{"formula": "OCH₃-terminated α-cristobalite SiO₂(101) at 4.9 OCH₃ nm⁻²", "case": "etch step (*O)3Si(OCH3) + HF(g) → (*O)3SiF + CH3OH(g) (HF replacing OCH3), in-plane cell area of 1.63 nm²", "xc": "transition-state theory on HSE06-D3(BJ)//r²SCAN+rVV10 with a CCSD(T) cluster correction", "remark": "r2SCAN+rVV10 missed its lab check on barriers", "log10 of the rate of crossing the barrier in s⁻¹ (from the gas at 1 Torr, per free site, 25 °C)": -14.0, "log10 of the rate of crossing the barrier in s⁻¹ (from the gas at 1 Torr, per free site, 250 °C)": -7.1, "log10 of the rate of crossing the barrier in s⁻¹ (from the gas at 1 Torr, per free site, 600 °C)": -3.4, "log10 of the rate constant of crossing the barrier in s⁻¹ (from the adsorbed state, 25 °C)": -10.3, "log10 of the rate constant of crossing the barrier in s⁻¹ (from the adsorbed state, 250 °C)": -0.8, "log10 of the rate constant of crossing the barrier in s⁻¹ (from the adsorbed state, 600 °C)": 4.3}
{"formula": "Si(111), with one CH3 on each top Si atom", "case": "etch step (*Si)3Si(CH3) + HCl(g) → (*Si)3SiCl + CH4(g) (HCl replacing CH3), 1.15 nm² cell", "xc": "transition-state theory on rev-vdW-DF2//r²SCAN+rVV10", "remark": "r2SCAN+rVV10 missed its lab check on barriers; a lower path may exist", "log10 of the rate of crossing the barrier in s⁻¹ (from the gas at 1 Torr, per free site, 25 °C)": -29.8, "log10 of the rate of crossing the barrier in s⁻¹ (from the gas at 1 Torr, per free site, 250 °C)": -15.4, "log10 of the rate of crossing the barrier in s⁻¹ (from the gas at 1 Torr, per free site, 600 °C)": -7.7, "log10 of the rate constant of crossing the barrier in s⁻¹ (from the adsorbed state, 25 °C)": -22.9}